Calculated properties

GGA-PBE run on intermetallic Li4Au2SnPb in R3m, No. 160, in the unit cell of Li4Au2GaPb finished: nearest-neighbor distance averaged over all atoms = 2.774 Å, average nearest-neighbor distance at the 8-coordinate Sn site = 2.784 Å
GGA-PBEsol run on ordered Na0.5Li0.5NbO3 in R3, No. 146, +3% biaxial strain parallel to (11-20), zero out-of-plane strain finished: nearest-neighbor distance averaged over all atoms = 1.970 Å, min. Li–1NN distance = 2.178 Å, longest Li bond length in the first coordination shell = 2.564 Å
GGA-PBE run on AuO2 (gold oxide) in Fd-3m, No. 227, in the unit cell of CuO2 finished: nearest-neighbor distance averaged over all atoms = 2.094 Å, average nearest-neighbor distance at the 6-coordinate Au site = 2.094 Å
GGA-PBEsol run on TiPO3, 2D slab finished: nearest-neighbor distance averaged over all atoms = 1.678 Å, geometric thickness (center to center of the outermost atoms) = 2.788 Å, unit-cell parameter a = 4.859 Å, average O-site bond length (first coordination sphere) = 1.553 Å
GGA-PBEsol run on Li3Al2Bi2 in C2/m, on the lattice of Li3Al2Sb2 finished: nearest-neighbor distance averaged over all atoms = 2.690 Å, average nearest-neighbor distance at the 8-coordinate Bi site = 2.892 Å
GGA-PBE run on VSe2 (vanadium selenide), 2D slab finished: nearest-neighbor distance averaged over all atoms = 2.504 Å, geometric thickness (center to center of the outermost atoms) = 3.198 Å, unit-cell parameter a = 3.338 Å, average nearest-neighbor distance at the 6-coordinate V site = 2.504 Å
GGA-PBEsol run on cubic HfSrO3 in Pm-3m, No. 221 (remark: doubtful) finished: nearest-neighbor distance averaged over all atoms = 2.218 Å, average nearest-neighbor distance at the 6-coordinate Hf site = 2.048 Å
PBE+D3(BJ) run on MgSn5O6 (magnesium tin oxide) in P4mm, No. 99, +2.4% biaxial strain parallel to (001), zero out-of-plane strain finished: nearest-neighbor distance averaged over all atoms = 2.205 Å, min. Sn–1NN distance = 2.254 Å, longest Sn bond length in the first coordination shell = 2.289 Å